Computed values

DFT (r2SCAN) run on Mo4Nb3W [P4/mmm] finished: density of states within about 0.2 eV of the Fermi energy = 0.504 states/eV per atom, G_VRH = 93.54 GPa, E_Hill = 248.5 GPa, C11 = 426.8 GPa, C12 = 148.4 GPa, C13 = 148.6 GPa
hybrid DFT (HSE06) run on SrY3Mg4 [P4/mmm], on the lattice of SrCa3Mg4 finished: density of states within about 0.2 eV of the Fermi energy = 0.873 states/eV per atom
DFT (PBEsol) run on HfZr4Zn5 [P4/mmm], -0.8% uniaxial strain along [100] finished: density of states within about 0.2 eV of the Fermi energy = 0.272 states/eV per atom, E_strained − E_unstrained = 0.276 meV per atom, uniaxial tensile stress (negative in compression) = -0.617 GPa
hybrid DFT (HSE06) run on AlBPSb [Pm] (remark: doubtful: the k-mesh, or the interpolation on it, may be too coarse) finished: density of states within about 0.2 eV of the Fermi energy = 0.054 states/eV per atom
HSE06+D3(BJ) run on STe5Ti3 [P3m1] finished: density of states within about 0.2 eV of the Fermi energy = 0.231 states/eV per atom
OFR2 run on N3Zr4 [Cmmm], -2.4% biaxial strain in the (001) plane finished: density of states within about 0.2 eV of the Fermi energy = 0.371 states/eV per atom
DFT (PBEsol) run on hcp Al [P63/mmc], -1.6% uniaxial strain along [0001] finished: density of states within about 0.2 eV of the Fermi energy = 0.422 states/eV per atom, ⟨vF⟩ = 14.56 10⁵ m/s
DFT (PBEsol) run on MgPd3 [P63/mmc] finished: density of states within about 0.2 eV of the Fermi energy = 1.066 states/eV per atom, G_VRH = 36.62 GPa, E_Hill = 101.5 GPa, C11 = 197.3 GPa, C12 = 142.3 GPa, C13 = 105.6 GPa
PBEsol+SOC run on TiRuAs [P-62m] finished: density of states within about 0.2 eV of the Fermi energy = 0.771 states/eV per atom
PBEsol+SOC run on GdSbZr [I4/mmm], at 4 GPa finished: density of states within about 0.2 eV of the Fermi energy = 0.984 states/eV per atom, maximum spin magnetic moment on a single atom = 6.873 μB, max. abs. orbital moment on a single atom = 0.050 μB
hybrid DFT (HSE06) run on Ti3S4Te2 [P-3m1] finished: density of states within about 0.2 eV of the Fermi energy = 0.181 states/eV per atom
hybrid DFT (HSE06) run on infinite-layer CuO2Sr [P4/mmm] finished: density of states within about 0.2 eV of the Fermi energy = 0.140 states/eV per atom
DFT-LDA run on ordered Zr0.5Ti0.5Se2 [P2/m], -3% uniaxial strain along [010] finished: density of states within about 0.2 eV of the Fermi energy = 0.261 states/eV per atom, E_strained − E_unstrained = 6.700 meV per atom, uniaxial tensile stress (negative in compression) = -3.336 GPa
TPSS run on Si2TiW [Pmn2_1], -3.6% biaxial strain in the (010) plane finished: density of states within about 0.2 eV of the Fermi energy = 0.649 states/eV per atom
vdW-DF2 run on Fe3RuZn4 [P4/mmm] finished: density of states within about 0.2 eV of the Fermi energy = 0.831 states/eV per atom, electron spin polarization in an energy window around EF = -59.12 %, maximum spin magnetic moment on a single atom = 2.466 μB
DFT (r2SCAN) run on GaSiSnY [P4/mmm], +3% biaxial strain in the (110) plane, other dimensions held finished: density of states within about 0.2 eV of the Fermi energy = 0.391 states/eV per atom, E_strained − E_unstrained = 17.59 meV per atom, mean biaxial stress (tension positive) = 4.118 GPa